Computed values

Formula & Space group & System & Method & Dissolution energy of titanium [eV] & ΔH$_{sol}$(Ti) at saturation [eV] & Change in crystal volume on incorporating a single titanium impurity [Å³] \\
\hline
Zr$_5$YN$_4$ & #12 & titanium dissolved at low concentration & r2SCAN meta-GGA & -0.06 & 0.32 & -5.3 \\
AlNb$_3$C & #63 & titanium dissolved at low concentration & r2SCAN meta-GGA & -0.45 & 0.17 & -1.7 \\